At the HSE06 hybrid DFT level, indium gallium arsenide (In2GaAs3) [P3m1] shows a calculated energy gap of 0.38 eV.